Calculated properties

| Compound | Functional | Energy relative to the starting structure [eV] |
|---|---|---|
| Si: silicon with 3 H added, structure e30463 | PBEsol | -0.05 |